orthorhombic Ca2In3Ge2 (space group Cmmm) | r²SCAN | indium 5s occupation number per atom: 1.3 | mean energy of the filled indium 5s states measured from the Fermi level: -4.89 eV | indium 5p occupation number per atom: 2.0 | mean energy of the filled indium 5p states measured from the Fermi level: -2.95 eV | germanium 4s occupation number per atom: 1.5 | mean energy of the filled germanium 4s states measured from the Fermi level: -8.75 eV
Ca2Ni7GaP3 (space group I-4m2) | r²SCAN | phosphorus 3p occupation number per atom: 4.2 | mean energy of the filled phosphorus 3p states measured from the Fermi level: -4.27 eV
monoclinic Sc2MnGeSi (space group C2/m) | r²SCAN | germanium 4p occupation number per atom: 3.3 | mean energy of the filled germanium 4p states measured from the Fermi level: -2.94 eV | silicon 3p occupation number per atom: 3.3 | mean energy of the filled silicon 3p states measured from the Fermi level: -3.43 eV
tetragonal CuIr2O6 (space group P4_2/mnm) | r2SCAN+U | copper 3d occupation number per atom: 9.1 | mean energy of the filled copper 3d states measured from the Fermi level: -4.21 eV | iridium 5d occupation number per atom: 6.4 | mean energy of the filled iridium 5d states measured from the Fermi level: -4.26 eV | oxygen 2p occupation number per atom: 4.9 | mean energy of the filled oxygen 2p states measured from the Fermi level: -4.68 eV
tetragonal Rh4PdAl5 (space group P4/mmm) | r²SCAN | rhodium 4d occupation number per atom: 8.5 | mean energy of the filled rhodium 4d states measured from the Fermi level: -3.43 eV | palladium 4d occupation number per atom: 9.4 | mean energy of the filled palladium 4d states measured from the Fermi level: -4.15 eV | aluminum 3p occupation number per atom: 2.1 | mean energy of the filled aluminum 3p states measured from the Fermi level: -4.67 eV
tetragonal LaMgAgGe2 (space group I-4m2) | r²SCAN | germanium 4s occupation number per atom: 1.5 | mean energy of the filled germanium 4s states measured from the Fermi level: -9.03 eV | germanium 4p occupation number per atom: 3.3 | mean energy of the filled germanium 4p states measured from the Fermi level: -3.03 eV
tetragonal Bi2CdO4 (space group I4_1/amd) | r²SCAN | bismuth 6s occupation number per atom: 1.6 | VBM-referenced center of mass of the occupied Bi 6s partial DOS: -7.93 eV | bismuth 6p occupation number per atom: 1.5 | VBM-referenced center of mass of the occupied Bi 6p partial DOS: -2.71 eV | cadmium 4d occupation number per atom: 10 | VBM-referenced center of mass of the occupied Cd 4d partial DOS: -6.15 eV
monoclinic Cu4CoBr6F (space group Cm) | r2SCAN+U | fluorine 2p occupation number per atom: 5.7 | mean energy of the filled fluorine 2p states measured from the Fermi level: -5.92 eV
tetragonal K2La2Ti3O10 (space group I4/mmm) | r²SCAN | potassium 3p occupation number per atom: 6.0 | VBM-referenced center of mass of the occupied K 3p partial DOS: -11.65 eV | lanthanum 5d occupation number per atom: 1.1 | VBM-referenced center of mass of the occupied La 5d partial DOS: -2.66 eV | lanthanum 4f occupation number per atom: 0.2 | VBM-referenced center of mass of the occupied La 4f partial DOS: -1.61 eV
monoclinic SrPbCdO2Cl2 (space group Cm) | r²SCAN | lead 6s occupation number per atom: 1.8 | VBM-referenced center of mass of the occupied Pb 6s partial DOS: -5.55 eV | lead 6p occupation number per atom: 1.1 | VBM-referenced center of mass of the occupied Pb 6p partial DOS: -2.36 eV | cadmium 4d occupation number per atom: 9.9 | VBM-referenced center of mass of the occupied Cd 4d partial DOS: -7.17 eV
monoclinic Ca3Cu2Ga4 (space group C2/m) | r²SCAN | copper 3d occupation number per atom: 9.7 | mean energy of the filled copper 3d states measured from the Fermi level: -3.15 eV | gallium 4s occupation number per atom: 1.4 | mean energy of the filled gallium 4s states measured from the Fermi level: -6.14 eV | gallium 4p occupation number per atom: 2.8 | mean energy of the filled gallium 4p states measured from the Fermi level: -2.04 eV
cubic TiAuIn (space group F-43m) | r²SCAN | titanium 3d occupation number per atom: 2.8 | VBM-referenced center of mass of the occupied Ti 3d partial DOS: -1.34 eV | gold 5d occupation number per atom: 9.4 | VBM-referenced center of mass of the occupied Au 5d partial DOS: -5.38 eV | indium 5s occupation number per atom: 1.3 | VBM-referenced center of mass of the occupied In 5s partial DOS: -5.70 eV
monoclinic SiO2 (space group P2_1/c) | r²SCAN | silicon 3p occupation number per atom: 0.9 | VBM-referenced center of mass of the occupied Si 3p partial DOS: -4.49 eV | oxygen 2p occupation number per atom: 5.2 | VBM-referenced center of mass of the occupied O 2p partial DOS: -2.61 eV
KCe(SO4)2·H2O (space group P21/c) | r2SCAN+U | hydrogen 1s occupation number per atom: 0.4 | VBM-referenced center of mass of the occupied H 1s partial DOS: -9.02 eV | sulfur 3p occupation number per atom: 1.2 | VBM-referenced center of mass of the occupied S 3p partial DOS: -8.17 eV | oxygen 2p occupation number per atom: 4.8 | VBM-referenced center of mass of the occupied O 2p partial DOS: -4.98 eV
monoclinic SbXe2F9 (space group Cc) | r2SCAN+rVV10 | fluorine 2p occupation number per atom: 5.5 | VBM-referenced center of mass of the occupied F 2p partial DOS: -2.18 eV
triclinic LiNpVO6 (space group P-1) | r2SCAN+U | neptunium 6d occupation number per atom: 1.6 | VBM-referenced center of mass of the occupied Np 6d partial DOS: -3.46 eV | neptunium 5f occupation number per atom: 3.7 | VBM-referenced center of mass of the occupied Np 5f partial DOS: -1.48 eV | vanadium 3d occupation number per atom: 2.9 | VBM-referenced center of mass of the occupied V 3d partial DOS: -3.33 eV
monoclinic InSn2 (space group C2/m) | r²SCAN | tin 5p occupation number per atom: 2.3 | mean energy of the filled tin 5p states measured from the Fermi level: -3.28 eV
triclinic ordered Hg0.5Zn0.5F3 (space group P-1) | r²SCAN | mercury 5d occupation number per atom: 9.3 | mean energy of the filled mercury 5d states measured from the Fermi level: -6.02 eV | zinc 3d occupation number per atom: 9.8 | mean energy of the filled zinc 3d states measured from the Fermi level: -4.35 eV | fluorine 2p occupation number per atom: 5.6 | mean energy of the filled fluorine 2p states measured from the Fermi level: -2.75 eV
tetragonal SrLaRh2N2 (space group P-4m2) | r²SCAN | lanthanum 5d occupation number per atom: 1.7 | mean energy of the filled lanthanum 5d states measured from the Fermi level: -2.77 eV | lanthanum 4f occupation number per atom: 0.2 | mean energy of the filled lanthanum 4f states measured from the Fermi level: -2.12 eV | rhodium 4d occupation number per atom: 8.0 | mean energy of the filled rhodium 4d states measured from the Fermi level: -2.50 eV
rhombohedral Sc8As3PSe4 (space group R-3m) | r²SCAN | phosphorus 3p occupation number per atom: 4.1 | mean energy of the filled phosphorus 3p states measured from the Fermi level: -3.66 eV | selenium 4p occupation number per atom: 4.8 | mean energy of the filled selenium 4p states measured from the Fermi level: -4.78 eV
tsumoite (BiTe) | r2SCAN+rVV10 | bismuth 6s occupation number per atom: 1.9 | mean energy of the filled bismuth 6s states measured from the Fermi level: -11.25 eV | bismuth 6p occupation number per atom: 2.8 | tellurium 5s occupation number per atom: 1.9 | mean energy of the filled tellurium 5s states measured from the Fermi level: -11.47 eV | tellurium 5p occupation number per atom: 4.3
monoclinic Ag2AuGa2 (space group C2/c) | r²SCAN | silver 4d occupation number per atom: 9.8 | mean energy of the filled silver 4d states measured from the Fermi level: -5.31 eV | gold 5d occupation number per atom: 9.6 | mean energy of the filled gold 5d states measured from the Fermi level: -5.15 eV | gallium 4s occupation number per atom: 1.4 | mean energy of the filled gallium 4s states measured from the Fermi level: -6.32 eV
La4NiFe3O12 (space group P-1) | r2SCAN+U | lanthanum 5d occupation number per atom: 1.1 | mean energy of the filled lanthanum 5d states measured from the Fermi level: -3.43 eV | lanthanum 4f occupation number per atom: 0.2 | mean energy of the filled lanthanum 4f states measured from the Fermi level: -2.53 eV | nickel 3d occupation number per atom: 8.1 | mean energy of the filled nickel 3d states measured from the Fermi level: -3.64 eV
MnPt9Ge2 (space group P4/mmm) | r²SCAN | manganese 3d occupation number per atom: 5.4 | mean energy of the filled manganese 3d states measured from the Fermi level: -2.78 eV | platinum 5d occupation number per atom: 9.0 | mean energy of the filled platinum 5d states measured from the Fermi level: -3.52 eV | germanium 4s occupation number per atom: 1.6 | mean energy of the filled germanium 4s states measured from the Fermi level: -8.86 eV